HSE06 predicts that an oxygen atom occupying an arsenic lattice site in GaAs (charge 0, spin 1/2, about C3v symmetry, nucleus: As with 4 Ga at 2.45 to 2.46 Å, 10.08 Å from the atom with the most spin, mean of 3 alike) (remark: this charge is never the stable one; the isotropic part lacks core polarization; in a test radical the isotropic part was over 25% off the all-electron value) has an isotropic hyperfine coupling to arsenic-75 of 8.34 MHz and a ⁷⁵As anisotropic hyperfine constant b (A∥ = a + 2b) of -0.22 MHz.